Calculated properties

The initial uptake of MoCl5 after the inhibitor trichloro(propyl)silane (100 Pa; a full layer wherever it stays) on clean (110) surface of molybdenum in comparison with amorphous SiO2 bearing 4.1 OH per square nanometer (at 10 Pa precursor) was studied in transition-state theory on optB88-vdW//r2SCAN+rVV10 (no better than guessing on published processes) (remark: r2SCAN+rVV10 missed its lab check on sticking probabilities; first steps on ideal surfaces, not a film's selectivity; one patch of a glass that a learned potential made; the limits are for a further step that takes 1 s or no time; the slab has a lower form; this approach missed its lab check on selectivity; uptake on Mo(110) is rough; uptake on SiO2 may be too low), where its lower estimate of log10 of the relative uptake rate, Mo(110) vs. SiO2, at T = 250 °C equals -2.3 and its upper bound of log_10(r_Mo(110)/r_SiO2), r = uptake rate, at 250 °C equals 0.0.